When In5AlAs2Sb4 (space group P3m1) (+2% biaxial strain in the (0001) plane, other dimensions held) is calculated with MACE-MPA-0 (machine-learned potential), the softest optical mode frequency at q = 0 (negative if unstable) is 22.67 cm-1.